[a collision-limit estimate on ωB97M-V//PBE0-D3(BJ)] gas-phase reaction Pb(NEt2)4 → Pb(NEt2)3 + NEt2 (remark: not checked against measurements): upper bound on log10(k∞/s⁻¹) at 200 °C = 7.3, upper bound on log10(k∞/s⁻¹) at 300 °C = 9.7, upper bound on log10(k∞/s⁻¹) at 400 °C = 11.4
[DFT (r2SCAN)] amorphous form of InGaZnO4, O atom (bonded to 2 In and 1 Ga; 3.04 Å from the defect) at an O vacancy (charge +2; the missing O was bonded to 2 In and 1 Zn; nearest metals In at 2.2 Å, Ga at 2.4 Å, Zn at 2.7 Å, Ga at 3.0 Å and In at 3.0 Å) (remark: such values missed their lab check; a learned potential made the glass): electric quadrupole coupling constant C_Q of the O-17 nucleus = 5.87 MHz, quadrupole asymmetry parameter η = 0.25